Simulation summary

DFT (r2SCAN) predicts that HgMnSe4C4N4 [I-4] has a calculated band-gap energy of 2.4 eV.
r²SCAN+rVV10 gives ScCl5 [P2/m] an electron effective mass along the b axis of 0.77 m_e, an effective mass of electrons along the crystallographic a axis of 1.1 m_e and an electron effective mass perpendicular to the ab plane of 28 m_e.
DFT (r2SCAN) predicts that In2LiAsO6 [R3] has a dNN(As–O) of 1.83 Å, a dNN(Li–O) of 1.95 Å and a dNN(In–O) of 2.11 Å.
DFT (r2SCAN) gives AlMnRu2 [P4/mmm] a rigidity modulus of 131 GPa, a Young's modulus of 327 GPa, a Poisson's ratio of 0.25, a mass per unit volume of 8.90 g/cm³, a B of 216 GPa and an A^U of 0.27.
DFT (r2SCAN) predicts that Sn2PtPd5 [Pbam] has a ratio of absorption cross-section to particle volume for a small sphere suspended in water at wavelengths of 400 to 700 nm of 12 μm²/μm³ and a ratio of absorption cross-section to particle volume for a small sphere suspended in water at wavelengths of 700 to 1350 nm of 2.4 μm²/μm³.
DFT (r2SCAN) predicts that Co2Yb [Fd-3m] has an electric field gradient (EFG) Vzz at ytterbium nuclei of 0.00 ×10²¹ V/m², an electric field gradient (EFG) Vzz at cobalt nuclei of -1.57 ×10²¹ V/m², an EFG asymmetry (Co) of 0.00, a magnitude of e²qQ/h at the Co site of 16.0 MHz and a Co NQR frequency ν_NQR (highest line) of 3.42 MHz.
DFT (r2SCAN) predicts that PdCo5Se8 [F-43m] has a site-resolved magnetic moment (Pd) of -0.15 μB.
DFT (r2SCAN) gives AgLa3N3 [P4/mmm] an electric field gradient (EFG) Vzz at silver nuclei of -18.4 ×10²¹ V/m² and an EFG asymmetry (Ag) of 0.00.